DFT results

Ir4ZnAl3 (Pmmm, No. 47)
functional: r2SCAN
V/N: 13.4 Å^3/atom

Zr2Ti6N7 (Fm-3m, No. 225)
functional: r2SCAN
V/N: 11.0 Å^3/atom

CsGaSi2As4 (I-4m2, No. 119)
functional: HSE06+D3
V/N: 23.9 Å^3/atom

Sr4CaSi3 (I4/mcm, No. 140)
functional: r2SCAN
V/N: 31.4 Å^3/atom

CuInUS3 (Cmcm, No. 63)
functional: r2SCAN
V/N: 23.7 Å^3/atom

ZrSnGe (P4/nmm)
functional: r2SCAN
V/N: 21.4 Å^3/atom

Co2IrP3I5F9 (C2, No. 5)
functional: r2SCAN
V/N: 26.7 Å^3/atom

Ni4OF6 (P4/mbm, No. 127)
functional: r²SCAN+U
V/N: 13.1 Å^3/atom

K2VSbSe2S3 (Pm)
functional: r²SCAN+rVV10
V/N: 28.8 Å^3/atom

Mn10Si9BN20 (I-4, No. 82)
functional: r2SCAN
V/N: 10.3 Å^3/atom

ordered GaSe0.5S0.5 (P6_3mc, No. 186)
functional: r2SCAN
V/N: 24.1 Å^3/atom

Sr12Ta7IO32 (P1, No. 1)
functional: HSE06
V/N: 15.6 Å^3/atom